First-principles data

Q: What does r²SCAN give for the (20-21) surface plane of MnRhAs (manganese rhodium arsenide) [#189]?
A: The E_surf is 1.16 J m-2.

Task: estimate the r²SCAN+rVV10 result for the (001) surface of Ag3Hg2In3Te8 [P-4].
Answer: E_surf 0.24 J m-2

Q: What does r²SCAN give for the (210) surface plane of ZrMoSi (zirconium molybdenum silicide) [#62]?
A: The E_surf is 2.24 J m-2.

Task: estimate the r²SCAN result for the (11-20) surface plane of Co3Ga intermetallic [#194].
Answer: E_surf 1.71 J m-2

Q: What does r²SCAN give for the (001) surface of SmNi2P2 [I4/mmm] (no spin)?
A: The E_surf is 1.42 J m-2.

Q: What does r²SCAN+rVV10 give for the (111) surface of Sc2Pt9Sb [P4/mmm]?
A: The E_surf is 2.14 J m-2.

Q: What does r²SCAN give for the (001) surface plane of lammerite (Cu3(AsO4)2) (remark: may be polar)?
A: The E_surf is 0.86 J m-2.

Q: What does r²SCAN give for the (105) surface of HoRh2Si2 [I4/mmm]?
A: The E_surf is 1.83 J m-2.